Computed values

Task: estimate the HSE06+D3 result for Cd5Te4S (R3m, no. 160).
Answer: volume 31.6 Å³ per atom